Computed values

| formula | symmetry | case | method | remark | result |
|---|---|---|---|---|---|
| Si (silicon) | - | substitutional palladium atom (Pd(Si)), net spin moment: 1 μB for charge +1, 0 μB for charge 0 | HISS | the spin is unsure; a lower electronic state was found; such values missed their lab check | emission linewidth at 0 K for hole capture by the 0 charge state 0.13 eV |
| beta-silicon nitride | - | carbon substituting for nitrogen (C(N)), at the N site with 3 Si neighbors (average distance 1.73 Å), spin moment 1 μB in the 0 charge state and 0 μB in the -1 charge state, with the -1 charge state in a metastable structure | DFT-r2SCAN | such values missed their lab check | PL band width W(0 K) for electron capture by the 0 state 0.64 eV; emission linewidth at 0 K for hole capture by the -1 charge state 0.61 eV |
| monoclinic InGaZnO₄ (IGZO) | P2/m, monoclinic | selenium substituting for oxygen (Se(O)), cations ordered, O site, first shell of 2 Ga + 2 Zn with mean distance 2.03 Å, m_tot = 1 μB at q = +1 and 0 μB at q = 0, metastable (not lowest-energy) state at q = 0 | DFT-r2SCAN | one charge is never the lowest (negative U); such values missed their lab check | PL band width W(0 K) for electron capture by the +1 state 0.40 eV |
| beta-gallium(III) oxide | - | interstitial nitrogen (Nᵢ), total magnetic moment 0 μB for q = +3 and 1 μB for q = +2, metastable configuration at q = +3 | DFT-HSE06 | the same atoms are lower as another defect; such values missed their lab check | PL band width W(0 K) for electron capture by the +3 state 0.63 eV |
| baddeleyite-type hafnia | - | tin substituting for hafnium (Sn(Hf)), net spin moment: 1 μB for charge -1, 0 μB for charge -2 | DD-r2SCAN | one charge is never the lowest (negative U); the host also self-traps holes; such values missed their lab check | emission linewidth at 0 K for hole capture by the -2 charge state 0.59 eV |
| quartz (silica) | P3₂21, trigonal | nitrogen substituting for oxygen (N(O)), net spin moment: 2 μB for charge +1, 1 μB for charge 0 | DD-r2SCAN | such values missed their lab check | PL band width W(0 K) for electron capture by the +1 state 0.77 eV; emission linewidth at 0 K for hole capture by the 0 charge state 0.73 eV |
| orthorhombic Si₂N₂O (disilicon dinitride oxide) | Cmc2₁, orthorhombic | oxygen vacancy (V(O)), net spin moment: 0 μB for charge 0, 1 μB for charge -1 | DD-r2SCAN | such values missed their lab check | emission linewidth at 0 K for hole capture by the -1 charge state 0.69 eV |
| sapphire (aluminum oxide) | - | interstitial gold (Auᵢ), net spin moment: 1 μB for charge 0, 0 μB for charge -1 | DFT-r2SCAN | one charge is never the lowest (negative U); such values missed their lab check | PL band width W(0 K) for electron capture by the 0 state 0.53 eV; emission linewidth at 0 K for hole capture by the -1 charge state 0.57 eV |
| 4H-silicon carbide | P6₃mc, hexagonal | interstitial nitrogen (Nᵢ), total magnetic moment 1 μB for q = 0 and 0 μB for q = -1, metastable configuration at q = -1 | DFT-HSE06 | such values missed their lab check | emission linewidth at 0 K for hole capture by the -1 charge state 0.51 eV |
| GaN (gallium nitride) | - | interstitial tungsten (Wᵢ), total magnetic moment 0 μB for q = +4 and 1 μB for q = +3, metastable configuration at q = +4 | DFT-r2SCAN | such values missed their lab check | PL band width W(0 K) for electron capture by the +4 state 0.36 eV |
| monoclinic ZrO2 | P21/c | Re on Zr's site, net spin 0 μB at charge +3 and 1 μB at charge +2 | HISS | the host also self-traps holes; such values missed their lab check | emission linewidth at 0 K for hole capture by the +2 charge state 0.53 eV |
| zinc-blende GeSi | F-43m, cubic | niobium substituting for silicon (Nb(Si)), alloy with ordered site occupancy, spin-only moment 1 μ_B at charge state 0, 2 μ_B at charge state -1 | DD-r2SCAN | such values missed their lab check | PL band width W(0 K) for electron capture by the 0 state 0.06 eV; emission linewidth at 0 K for hole capture by the -1 charge state 0.06 eV |